Simulation summary

With r²SCAN+rVV10, we obtain for EtI adsorbed on bare W(110) (coverage 0.88 per nm², intact) (remark: at best metastable, as a reacted form is lower in r2SCAN+rVV10) a shortest bond from adsorbate I to surface W of 2.81 Å, a largest change in I-C bond length on adsorption of 0.095 Å, a largest change in C-C bond length on adsorption of -0.010 Å and a largest change in C-H bond length on adsorption of 0.008 Å.